Calculated properties

When rhombohedral ordered AlAs$_{0.6}$Sb$_{0.4}$ [R3m] is calculated with PET-OMAD-S (machine-learned potential), the B$_{0}$ is 59 GPa.